Relaxed structures from a DFT study of Cl at the Σ19 (331)[1-10] symmetric tilt grain boundary in fcc Cu

They can include metastable forms and reference structures, such as a clean host or a free molecule. Learned potentials proposed many of the starting structures, and made any amorphous part.

A bicrystal and its third vector (ClCu223), relaxed in r2SCAN:
224
Lattice="10.1135 0 0.0003 5.0567 11.0209 -0.0006 0.0008 -0.0015 23.4696" pbc="T T T"
Cu 6.321 10.592 0.051
Cu 8.847 10.597 0.054
Cu 11.378 10.602 0.055
Cu 13.908 10.598 0.055
Cu 3.795 7.367 0.926
Cu 6.321 7.366 0.927
Cu 8.848 7.367 0.926
Cu 11.378 7.371 0.924
Cu 2.529 1.468 1.098
Cu 5.057 1.472 1.101
Cu 7.586 1.472 1.101
Cu 10.115 1.468 1.099
Cu 3.791 3.492 1.731
Cu 6.321 3.496 1.732
Cu 8.853 3.492 1.731
Cu 11.379 3.488 1.724
Cu 5.058 9.269 1.77
Cu 7.585 9.268 1.77
Cu 10.113 9.27 1.766
Cu 12.643 9.27 1.766
Cu 5.056 5.635 2.318
Cu 7.588 5.635 2.318
Cu 10.114 5.634 2.312
Cu 12.643 5.634 2.312
Cu 1.265 0.133 2.712
Cu 3.792 0.133 2.711
Cu 6.322 0.135 2.711
Cu 8.851 0.133 2.711
Cu 3.794 7.696 3.341
Cu 6.322 7.695 3.346
Cu 8.849 7.696 3.34
Cu 11.378 7.697 3.336
Cu 2.527 2.156 3.478
Cu 5.057 2.159 3.479
Cu 7.586 2.16 3.479
Cu 10.116 2.156 3.478
Cu 3.793 4.241 4.114
Cu 6.322 4.244 4.119
Cu 8.85 4.241 4.114
Cu 11.378 4.241 4.098
Cu 5.058 9.693 4.279
Cu 7.584 9.693 4.279
Cu 10.112 9.694 4.273
Cu 12.644 9.694 4.273
Cu 5.056 6.251 4.925
Cu 7.586 6.252 4.926
Cu 10.113 6.25 4.912
Cu 12.643 6.25 4.912
Cu 1.264 0.686 5.141
Cu 3.791 0.691 5.136
Cu 6.321 0.694 5.134
Cu 8.851 0.692 5.136
Cu 3.795 8.255 5.846
Cu 8.847 8.255 5.846
Cu 11.378 8.258 5.835
Cu 2.529 2.743 5.85
Cu 5.058 2.746 5.855
Cu 7.585 2.746 5.855
Cu 10.113 2.743 5.85
Cu 6.321 8.255 5.856
Cu 11.378 4.787 6.527
Cu 3.795 4.798 6.564
Cu 6.321 4.802 6.57
Cu 8.847 4.798 6.564
Cu 5.057 10.261 6.776
Cu 7.585 10.261 6.776
Cu 10.111 10.268 6.759
Cu 12.645 10.268 6.759
Cu 5.056 6.817 7.429
Cu 7.586 6.816 7.429
Cu 10.114 6.813 7.4
Cu 12.642 6.813 7.4
Cu 1.264 1.249 7.585
Cu 6.321 1.25 7.583
Cu 3.791 1.251 7.584
Cu 8.852 1.251 7.584
Cu 2.534 3.322 8.23
Cu 5.06 3.332 8.235
Cu 7.583 3.332 8.235
Cu 10.109 3.322 8.23
Cu 8.845 8.835 8.349
Cu 11.378 8.841 8.324
Cu 13.911 8.835 8.349
Cu 6.321 8.823 8.362
Cu 11.378 5.314 8.918
Cu 3.788 5.348 9.006
Cu 8.855 5.348 9.006
Cu 6.322 5.352 9.005
Cu 5.065 10.886 9.389
Cu 7.578 10.886 9.388
Cu 10.103 10.896 9.363
Cu 12.654 10.897 9.364
Cu 10.092 7.292 9.831
Cu 12.664 7.293 9.831
Cu 5.058 7.256 9.929
Cu 7.585 7.257 9.929
Cu 1.265 1.99 9.986
Cu 3.8 1.98 9.981
Cu 6.321 1.995 9.984
Cu 8.843 1.98 9.981
Cu 2.534 3.984 10.622
Cu 5.054 4.01 10.633
Cu 7.589 4.01 10.633
Cu 10.11 3.984 10.622
Cu 11.379 9.26 10.73
Cu 6.322 9.153 10.788
Cu 8.847 9.174 10.778
Cu 13.911 9.173 10.778
Cu 3.868 5.932 11.675
Cu 6.321 5.935 11.667
Cu 8.775 5.932 11.675
Cl 11.379 6.404 11.684
Cu 1.266 0.394 11.784
Cu 3.799 0.405 11.793
Cu 6.323 0.431 11.809
Cu 8.847 0.404 11.793
Cu 3.783 3.685 12.693
Cu 6.322 3.655 12.674
Cu 8.861 3.685 12.692
Cu 11.379 3.705 12.698
Cu 5.052 9.516 12.831
Cu 7.593 9.516 12.831
Cu 10.12 9.515 12.835
Cu 12.638 9.515 12.835
Cu 5.056 1.75 13.511
Cu 2.528 1.759 13.488
Cu 7.589 1.75 13.511
Cu 10.116 1.759 13.489
Cu 3.82 7.499 13.547
Cu 6.323 7.506 13.489
Cu 8.826 7.498 13.548
Cu 11.379 7.494 13.666
Cu 5.062 5.371 14.085
Cu 7.582 5.371 14.085
Cu 2.562 5.33 14.248
Cu 10.082 5.33 14.248
Cu 6.322 10.884 14.433
Cu 8.846 10.882 14.444
Cu 11.379 10.87 14.45
Cu 13.912 10.882 14.445
Cu 3.803 3.284 15.111
Cu 6.322 3.308 15.095
Cu 8.842 3.285 15.111
Cu 11.379 3.293 15.114
Cu 5.07 8.869 15.24
Cu 7.575 8.869 15.24
Cu 10.103 8.865 15.255
Cu 12.655 8.864 15.255
Cu 3.798 6.778 15.919
Cu 6.322 6.77 15.88
Cu 8.847 6.778 15.919
Cu 2.528 1.305 16.028
Cu 5.062 1.302 16.03
Cu 7.584 1.303 16.03
Cu 10.117 1.305 16.029
Cu 11.379 6.771 15.972
Cu 2.532 4.733 16.728
Cu 5.058 4.749 16.687
Cu 7.587 4.749 16.687
Cu 10.114 4.733 16.728
Cu 6.323 10.326 16.898
Cu 8.851 10.32 16.898
Cu 11.38 10.32 16.904
Cu 13.908 10.32 16.899
Cu 1.266 2.728 17.621
Cu 3.796 2.733 17.614
Cu 6.323 2.739 17.607
Cu 8.85 2.733 17.615
Cu 5.058 8.267 17.616
Cu 7.587 8.267 17.616
Cu 10.114 8.274 17.642
Cu 12.645 8.273 17.642
Cu 3.793 6.201 18.34
Cu 6.323 6.202 18.324
Cu 8.853 6.201 18.339
Cu 11.38 6.197 18.367
Cu 2.532 0.738 18.544
Cu 5.059 0.74 18.543
Cu 7.587 0.74 18.543
Cu 10.114 0.738 18.544
Cu 2.531 4.169 19.2
Cu 5.059 4.178 19.183
Cu 7.587 4.178 19.183
Cu 10.116 4.169 19.2
Cu 6.323 9.753 19.349
Cu 8.85 9.757 19.359
Cu 11.38 9.76 19.366
Cu 13.909 9.757 19.36
Cu 5.058 7.668 19.988
Cu 7.588 7.668 19.987
Cu 10.116 7.67 20.004
Cu 12.644 7.67 20.004
Cu 1.267 2.176 20.129
Cu 3.797 2.181 20.125
Cu 6.323 2.183 20.123
Cu 8.85 2.181 20.125
Cu 6.323 5.64 20.749
Cu 3.793 5.639 20.758
Cu 8.853 5.639 20.757
Cu 11.38 5.634 20.77
Cu 2.531 0.12 21.155
Cu 5.059 0.12 21.159
Cu 7.587 0.12 21.16
Cu 10.116 0.12 21.156
Cu 2.531 3.753 21.709
Cu 5.059 3.758 21.7
Cu 7.588 3.758 21.7
Cu 10.115 3.753 21.708
Cu 6.323 8.999 21.733
Cu 8.851 9 21.742
Cu 11.38 8.999 21.749
Cu 13.909 9 21.743
Cu 5.06 6.975 22.366
Cu 7.586 6.975 22.366
Cu 10.114 6.972 22.373
Cu 12.645 6.972 22.373
Cu 1.267 1.849 22.541
Cu 3.797 1.853 22.541
Cu 6.323 1.857 22.541
Cu 8.85 1.853 22.541
Cu 3.795 5.082 23.422
Cu 6.323 5.086 23.418
Cu 8.852 5.082 23.421
Cu 11.38 5.083 23.424
